Computed values

tetragonal (P42/nmc) Hf0.5Zr0.5O2 co-doped with La on 6.25% and Gd on 6.25% of the cation sites, with compensating vacancies on 3.12% of the O sites, fully relaxed, single Hf14Zr14La2Gd2O62 SQS
functional: r2SCAN+rVV10
remark: the tetragonal cell is distorted, and is tetragonal only on average
mean BEC of La: 4.23 e
mean BEC of Hf: 5.23 e
mean BEC of Zr: 5.38 e
mean BEC of Gd: 4.07 e
mean BEC of O: -2.66 e